DFT results

| Compound | Symmetry | System | Functional | Remark | Result | lab value |
|---|---|---|---|---|---|---|
| A15 Mo3Ir | - | indium incorporated on the iridium sublattice, 1 in every 8 substituted | r2SCAN | - | lattice constant a 4.983 Å; mean distance from the doped site to its 12 nearest neighbours 2.823 Å; change in volume per atom 0.948 % | - |
| tetragonal YRuZn2 | I4/mmm, no. 139 | - | r2SCAN | - | lattice constant a 4.042 Å; lattice constant c 8.192 Å; density 7.957 g/cm³; mean distance to the nearest neighbour 2.858 Å; shortest distance between two atoms 2.858 Å | - |
| trigonal In3Se2S | P3m1, no. 156 | - | r2SCAN+D3(BJ) | - | lattice constant a 3.974 Å; lattice constant c 24.96 Å | - |
| tetragonal Au2In | I4/mmm, no. 139 | copper incorporated on the gold sublattice, 1 in every 18 substituted | r2SCAN | - | lattice constant a 3.710 Å; lattice constant c 8.397 Å; mean distance from the doped site to its 10 nearest neighbours 2.870 Å; change in volume per atom -0.928 % | - |
| PtAu3 | Pmmm | - | r2SCAN | - | lattice constant a 2.910 Å; lattice constant b 3.975 Å; lattice constant c 5.846 Å | - |
| Heusler Co2FeSi | - | ruthenium incorporated on the cobalt sublattice, 1 in every 16 substituted | PBEsol | - | lattice constant a 5.574 Å; mean distance from the doped site to its 8 nearest neighbours 2.463 Å; change in volume per atom 1.291 % | - |
| MgY2Ni9 | C2/m | - | PBEsol | - | lattice constant a 8.393 Å; lattice constant b 4.846 Å; lattice constant c 8.433 Å | - |
| tetragonal NbPd14Zn | P4/mmm, no. 123 | - | r2SCAN | - | lattice constant a 5.550 Å; lattice constant c 7.759 Å | - |
| FeSi-type ruthenium monosilicide | - | rhodium incorporated on the ruthenium sublattice, 1 in every 16 substituted | r2SCAN | - | lattice constant a 4.707 Å; mean distance from the doped site to its 13 nearest neighbours 2.698 Å; change in volume per atom 0.071 % | - |
| Sc6P3As2Sb | P-1 | Hf substituting for Sc (next to 2 As, 3 P and 1 Sb), 1 in 18 | r2SCAN | - | lattice constant a 3.845 Å; lattice constant b 7.746 Å; lattice constant c 8.643 Å; mean distance from the doped site to its 6 nearest neighbours 2.713 Å; change in volume per atom -0.331 % | - |
| monoclinic iron(III) arsenate | - | cobalt incorporated on the iron sublattice, 1 in every 8 substituted | r2SCAN | not the ground state | lattice constant a 5.046 Å; lattice constant b 8.131 Å; lattice constant c 7.957 Å; mean distance from the doped site to its 5 nearest neighbours 1.936 Å; change in volume per atom -0.234 % | - |
| monoclinic ordered PbS0.4Se0.6 | C2/m, no. 12 | aluminum incorporated on the lead sublattice (next to 6 Se), 1 in every 15 substituted | PBEsol | - | lattice constant a 7.361 Å; lattice constant b 4.234 Å; lattice constant c 17.28 Å; mean distance from the doped site to its 6 nearest neighbours 2.643 Å; change in volume per atom -2.340 % | - |
| LaCoGe2 | - | thin film exposing the (001) face, around 8 Å in thickness | PBEsol | - | lattice constant a 4.257 Å; lattice constant b 16.68 Å; mean distance to the nearest neighbour 2.529 Å; height between the outermost atoms 6.451 Å | - |
| tetragonal In2AlPSb2 | I-4m2, no. 119 | - | r2SCAN | - | lattice constant a 4.383 Å; lattice constant c 18.68 Å | - |
| triclinic YCuW2O8 | P-1, no. 2 | - | r2SCAN | - | lattice constant a 5.014 Å; lattice constant b 6.028 Å; lattice constant c 6.035 Å; density 6.953 g/cm³; mean distance to the nearest neighbour 1.871 Å; mean distance from W to its 6 nearest neighbours 1.962 Å | - |
| trigonal La2Pt2SbP | P3m1, no. 156 | - | r2SCAN | - | lattice constant a 4.414 Å; lattice constant c 8.367 Å | - |
| triclinic CaAu10Ag2 | P-1, no. 2 | - | r2SCAN | - | lattice constant a 5.758 Å; lattice constant b 7.130 Å; lattice constant c 7.225 Å | - |
| orthorhombic Au6Cu5 | Immm, no. 71 | cadmium incorporated on the gold sublattice (next to 5 Au and 6 Cu), 1 in every 18 substituted | r2SCAN | - | lattice constant a 4.017 Å; lattice constant b 6.975 Å; lattice constant c 12.08 Å; mean distance from the doped site to its 11 nearest neighbours 2.822 Å; change in volume per atom 0.395 % | - |
| monoclinic Pt5PdSe12 | C2/m, no. 12 | - | r2SCAN+D3(BJ) | - | lattice constant a 6.415 Å; lattice constant b 11.11 Å; lattice constant c 11.17 Å | - |
| fcc vanadium dihydride | - | - | r2SCAN | - | lattice constant a 4.188 Å | a = 4.27 Å (γ, fcc) |
| tetragonal TiSiC2 | P-4m2, no. 115 | - | r2SCAN | - | lattice constant a 3.182 Å; lattice constant c 9.257 Å; density 3.542 g/cm³; mean distance to the nearest neighbour 1.946 Å; shortest distance between two atoms 1.902 Å | - |
| monoclinic Au2AgTe4 | C2/c, no. 15 | - | r2SCAN | - | lattice constant a 10.38 Å; lattice constant b 14.32 Å; lattice constant c 7.341 Å | - |
| A15 triniobium aluminide | Pm-3n, no. 223 | - | r2SCAN | - | lattice constant a 5.183 Å; density 7.290 g/cm³; mean distance to the nearest neighbour 2.668 Å; mean distance from Al to its 12 nearest neighbours 2.898 Å | a = 5.187 Å (Cr3Si type), density 7.3 g/cm³ (A15) |
| tetragonal La5Ag2Sn | I4/mcm, no. 140 | yttrium incorporated on the lanthanum sublattice (12-fold site), 1 in every 20 substituted | r2SCAN | - | lattice constant a 8.536 Å; lattice constant c 13.68 Å; mean distance from the doped site to its 12 nearest neighbours 3.563 Å; change in volume per atom -0.536 % | - |